With r2SCAN+U, we obtain for Li2CaNiF6 (lithium calcium nickel fluoride) (space group R3) a mean Bader basin volume (Li) of 3.0 Å³, a mean Bader basin volume (Ca) of 11.6 Å³, a mean Bader basin volume (Ni) of 9.0 Å³ and a mean Bader basin volume (F) of 14.1 Å³. Calculations on SrAu (space group Pnma) with DFT (r2SCAN) yield a mean Bader basin volume (Sr) of 21.1 Å³ and a mean Bader basin volume (Au) of 37.6 Å³. Calculations on Na3CeMn2Se6 (sodium cerium manganese selenide) (space group C2/m) with DFT (r2SCAN) yield a mean Bader basin volume (Na) of 9.6 Å³, a mean Bader basin volume (Ce) of 19.2 Å³, a mean Bader basin volume (Mn) of 12.2 Å³ and a mean Bader basin volume (Se) of 34.8 Å³. Calculations on K8Rh3O8 (potassium rhodium oxide) (space group C2/m) with DFT (r2SCAN) yield a mean Bader basin volume (K) of 20.9 Å³, a mean Bader basin volume (Rh) of 28.0 Å³ and a mean Bader basin volume (O) of 17.9 Å³. Calculations on La2AgAu3Zn4 intermetallic (space group P-4m2) with DFT (r2SCAN) yield a mean Bader basin volume (La) of 22.8 Å³, a mean Bader basin volume (Ag) of 21.1 Å³, a mean Bader basin volume (Au) of 26.2 Å³ and a mean Bader basin volume (Zn) of 15.4 Å³. With r2SCAN+U, we obtain for Ca3ZnMnO6 (calcium zinc manganese oxide) (space group R-3c) a mean Bader basin volume (Ca) of 11.3 Å³, a mean Bader basin volume (Zn) of 10.0 Å³, a mean Bader basin volume (Mn) of 6.4 Å³ and a mean Bader basin volume (O) of 12.8 Å³. Calculations on ordered Ca3Mg0.5Zn0.5 (space group I4/mmm) with DFT (r2SCAN) yield a mean Bader basin volume (Ca) of 29.7 Å³, a mean Bader basin volume (Mg) of 55.4 Å³ and a mean Bader basin volume (Zn) of 49.6 Å³. With r2SCAN+rVV10, we obtain for CdBeTe2 (space group Pmn21) a mean Bader basin volume (Cd) of 23.4 Å³, a mean Bader basin volume (Be) of 3.2 Å³ and a mean Bader basin volume (Te) of 42.4 Å³.